Computed values

Re(0001) contact to monolayer HfS2 by r2SCAN+rVV10 with HSE06 band edges (remark: this method failed a lab check: a barrier's change between two contacts, against spectra) => n-type barrier height 0.286 eV, p-type barrier height 1.77 eV